First-principles data

* LaZn4 (Cmcm, no. 63): HSE12 D(E) averaged from about 0.4 eV below to about 0.4 eV above E_F 0.429 states/eV per atom
* Ta3Mo (Immm, no. 71), neutral vacancy on the Ta sublattice (V_Ta) (site 1 of 2), supercell of 36 atoms: DFT-HSE06 D(E) averaged from about 0.4 eV below to about 0.4 eV above E_F 0.821 states/eV per atom
* Ta7Mo (P2/m), Nb substituting for Ta (site 2 of 4), 1 in 28: DFT-HSE06 D(E) averaged from about 0.4 eV below to about 0.4 eV above E_F 0.930 states/eV per atom
* Ag3Ga2Al6 (R-3m, no. 166), neutral interstitial N atom (N_i), supercell of 44 atoms: MS-PBEl D(E) averaged from about 0.4 eV below to about 0.4 eV above E_F 0.308 states/eV per atom
* Y2OI2 (C2/m): r²SCAN+D3(BJ) D(E) averaged from about 0.4 eV below to about 0.4 eV above E_F 0.473 states/eV per atom
* HfZr12Zn3 (P4/mmm, no. 123): SOGGA D(E) averaged from about 0.4 eV below to about 0.4 eV above E_F 1.061 states/eV per atom
* MgTiPdIn (P4mm): vdW-DF-C09 D(E) averaged from about 0.4 eV below to about 0.4 eV above E_F 0.796 states/eV per atom
* CsCl-type RhIn (Pm-3m): SCAN+rVV10 D(E) averaged from about 0.4 eV below to about 0.4 eV above E_F 0.488 states/eV per atom
* SrNiCuGa (R3m, no. 160): DFT-HSE06 D(E) averaged from about 0.4 eV below to about 0.4 eV above E_F 0.443 states/eV per atom
* Ti3CoAl8 (P2/m, no. 10), neutral antisite Co on the Ti sublattice (Co_Ti) (next to 10 Al and 2 Co), supercell of 24 atoms: DFT-HSE06 D(E) averaged from about 0.4 eV below to about 0.4 eV above E_F 0.345 states/eV per atom
* Ba2Rh5Ge4 (Fmmm), neutral Ba vacancy, 33-atom cell: HSE12s D(E) averaged from about 0.4 eV below to about 0.4 eV above E_F 0.317 states/eV per atom
* TaNb2WCo8 (P3m1, no. 156): AM05 D(E) averaged from about 0.4 eV below to about 0.4 eV above E_F 1.514 states/eV per atom
* Hf4Nb2C3N3 (P2/m, no. 10), neutral antisite Hf on the Nb sublattice (Hf_Nb) (next to 4 C and 2 N), supercell of 24 atoms: DFT (LDA) D(E) averaged from about 0.4 eV below to about 0.4 eV above E_F 0.289 states/eV per atom
* VPt12Pd3 (P4/mmm, no. 123), Fe dopant on a Pt site (Fe_Pt) (site 2 of 5), 8.33% Fe-doped: DFT-PBEsol D(E) averaged from about 0.4 eV below to about 0.4 eV above E_F 1.092 states/eV per atom, degree of spin polarisation around E_F -3.62 %, net spin magnetisation per cell 5.41 Bohr magnetons, highest spin moment of any atom 3.291 Bohr magnetons
* W3IrPtAl3 (P3, no. 143): DFT-r2SCAN D(E) averaged from about 0.4 eV below to about 0.4 eV above E_F 0.666 states/eV per atom
* MnAu7 (I4/mmm): HSEsol D(E) averaged from about 0.4 eV below to about 0.4 eV above E_F 0.264 states/eV per atom, highest spin moment of any atom 4.615 Bohr magnetons